Computed values

formula & space group & system & theory & result & expt. \\
\hline
CoAuSe4 & P21/c, No. 14 & (010) surface, film 12.0 angstroms in thickness & SevenNet-l3i5 (machine-learned potential) & γ_surf 0.1 J/m^2 & - \\
YNi2Ge2 & I4/mmm, No. 139 & (100) surface, film 4.1 angstroms in thickness & PBE & γ_surf 1.3 J/m^2 & - \\
hcp Pb & - & (0001) surface, film 5.8 angstroms in thickness & LDA & electronic density of states near the Fermi level (within about 0.2 eV) 0.486 states/eV per atom & - \\
PbCdSeTe & R3m & (11-20) surface, 6.4 Å film & LDA & electron affinity 3.6 eV & - \\
rock-salt RbCl & Fm-3m & (001) surface, 10.0 Å film & r2SCAN & E_vac − E_VBM 6.3 eV & - \\
W & Im-3m, No. 229 & (111) surface, film 6.4 angstroms in thickness & PBEsol & WF 4.2 eV & work function 4.4 eV (bcc, single crystal, (111) face, thermionic emission) \\
Ti2TaNbRu8Al4 & I4/mmm, No. 139 & - & PBE & ΔH_mix relative to TiTaRu4Al2 (P4/mmm) and TiNbRu4Al2 (P4/mmm) 0.028 meV per atom & - \\
HfZrN & Cmmm, No. 65 & (100) surface, film 11.2 angstroms in thickness & PBEsol & electronic density of states near the Fermi level (within about 0.2 eV) 0.701 states/eV per atom & - \\